Calculated properties

| Compound | Functional | Electron barrier from the first layer into the second [eV] | Hole barrier from the first layer into the second [eV] | Calculated first layer's gap [eV] | Calculated second layer's gap [eV] |
|---|---|---|---|---|---|
| Ga0.8125In0.1875As/In0.1875Al0.25Ga0.5625As interface grown on GaAs(001) | HSE06 + SOC | 0.257 | 0.137 | 1.03 | 1.43 |
| AlP/AlAs interface grown on AlAs0.5P0.5(001) | HSE06 + SOC | 0.292 | -0.510 | 2.05 | 1.84 |
| Zn0.125Cd0.875Se/Zn0.4375Cd0.5625S0.25Se0.75 on Zn0.25Cd0.75Se(001) | HSE06 + SOC | 0.217 | 0.0428 | 1.44 | 1.70 |
| Ge0.0625Si0.9375/Sn0.09375Si0.90625 interface grown on Ge(110) | HSE06 + SOC | 0.0584 | -0.0754 | 0.808 | 0.791 |